DFT results

tetragonal diplatinum silicide, Bi atom occupying a Pt lattice site, substitution level 1/32 by r2SCAN+SOC -> density of states N(E) averaged over approximately E_F ± 0.4 eV 0.311 states/eV per atom
tetragonal Zr4GeSi (P4/mcc, no. 124), neutral antisite Ge on the Si sublattice, 24-site supercell by DFT-PBEsol -> density of states N(E) averaged over approximately E_F ± 0.4 eV 0.587 states/eV per atom
Sr3ScFe2O9 (P-3m1), La substituting for Sr (site 2 of 2), 1 in 9 by hybrid DFT (HSE06) -> density of states N(E) averaged over approximately E_F ± 0.4 eV 0.090 states/eV per atom, spin polarization near the Fermi level 98.56 %, net spin magnetisation per cell 22 Bohr magnetons, maximum local spin moment 3.472 Bohr magnetons
monoclinic Sn5Ge3Si4 (Pm, no. 6) by DFT-PBEsol -> density of states N(E) averaged over approximately E_F ± 0.4 eV 0.126 states/eV per atom
AuSnSb (P213), Se substituting for Sb, 1 in 8 by DFT (r2SCAN) -> density of states N(E) averaged over approximately E_F ± 0.4 eV 0.346 states/eV per atom
TiMoS2SeTe (Pm) by r2SCAN+D3(BJ)-ATM -> density of states N(E) averaged over approximately E_F ± 0.4 eV 0.506 states/eV per atom
hexagonal Ta4CN3 (P-6m2, no. 187) by DFT-PBEsol -> density of states N(E) averaged over approximately E_F ± 0.4 eV 0.351 states/eV per atom
W (Im-3m) by DFT (r2SCAN) -> density of states N(E) averaged over approximately E_F ± 0.4 eV 0.409 states/eV per atom, G_Hill 158.2 GPa, Hill Young's modulus E_H 408.1 GPa, elastic constant C11 553.6 GPa, elastic constant C12 207.9 GPa, elastic constant C44 149.2 GPa [measured: shear modulus = 150 GPa (soft), Young's modulus = 411 GPa (isotropic), C11 = 512.6 GPa (single crystal, 293 K, ultrasonic), C12 = 198 GPa (cubic, single crystal, 293 K), C44 = 151 GPa (bcc, single crystal, 298 K)]
monoclinic Sb4Se3 (C2/m, no. 12), P atom occupying a Se lattice site (site 3 of 3), substitution level 1/18 by TM -> density of states N(E) averaged over approximately E_F ± 0.4 eV 0.148 states/eV per atom
ScHfIrRh (F-43m), Ag substituting for Rh, 1 in 8 by DFT (r2SCAN) -> density of states N(E) averaged over approximately E_F ± 0.4 eV 0.574 states/eV per atom
ScHfSb (P4/nmm), neutral Ar interstitial, 24-atom cell by optB86b-vdW -> density of states N(E) averaged over approximately E_F ± 0.4 eV 0.727 states/eV per atom
tetragonal RuPt8 (I4/mmm, no. 139), Rh atom occupying a Pt lattice site (next to 10 Pt and 2 Ru), substitution level 1/24 by SCAN+rVV10 -> density of states N(E) averaged over approximately E_F ± 0.4 eV 1.441 states/eV per atom
CrRu3 (P-6m2), W substituting for Cr, 1 in 9 by DFT (r2SCAN) -> density of states N(E) averaged over approximately E_F ± 0.4 eV 0.995 states/eV per atom
MoPt2-type WPt2, Ca atom occupying a Pt lattice site, 25% Ca substitution by DFT (r2SCAN) -> density of states N(E) averaged over approximately E_F ± 0.4 eV 0.698 states/eV per atom
B2 ruthenium monosilicide by DFT (LDA) -> density of states N(E) averaged over approximately E_F ± 0.4 eV 0.169 states/eV per atom
tetragonal Mg2LaPt2 (I4/mmm, no. 139), Co atom occupying a Pt lattice site, substitution level 1/10 by hybrid DFT (HSE06) -> density of states N(E) averaged over approximately E_F ± 0.4 eV 0.400 states/eV per atom
cubic Ta2CrRu (Fm-3m, no. 225) by hybrid DFT (HSE06) -> density of states N(E) averaged over approximately E_F ± 0.4 eV 0.180 states/eV per atom
orthorhombic Sr2Cu3O5 (Cmmm, no. 65), Lu atom occupying a Sr lattice site, substitution level 1/8 by DFT-PBEsol -> density of states N(E) averaged over approximately E_F ± 0.4 eV 0.256 states/eV per atom
monoclinic Ga4Al4N7As (Cm, no. 8), Hg atom occupying an Al lattice site (site 3 of 4), 12.5% Hg substitution by DFT-PBEsol -> density of states N(E) averaged over approximately E_F ± 0.4 eV 0.032 states/eV per atom
orthorhombic TiHfCN (Pmm2, no. 25), Sn atom occupying a Ti lattice site (next to 2 C and 4 N), substitution level 1/8 by DFT (r2SCAN) -> density of states N(E) averaged over approximately E_F ± 0.4 eV 0.275 states/eV per atom
orthorhombic Y2Pt4Al3Sn (C222, no. 21), Cu atom occupying a Pt lattice site (site 1 of 3), substitution level 1/12 by hybrid DFT (HSE06) -> density of states N(E) averaged over approximately E_F ± 0.4 eV 0.361 states/eV per atom
tetragonal Hf4VC5 (I4/mmm, no. 139) by r2SCAN+SOC -> density of states N(E) averaged over approximately E_F ± 0.4 eV 0.289 states/eV per atom
monoclinic Mg4Ce2PtNi (Pm, no. 6) by DFT-PBEsol (remark: doubtful: the average over energy may be far from the value at the Fermi level itself, and can even change the other way) -> density of states N(E) averaged over approximately E_F ± 0.4 eV 2.649 states/eV per atom, spin polarization near the Fermi level 39.74 %
cubic LaAu4Sb (F-43m, no. 216), neutral La vacancy, 24-site supercell by MS0 -> density of states N(E) averaged over approximately E_F ± 0.4 eV 0.374 states/eV per atom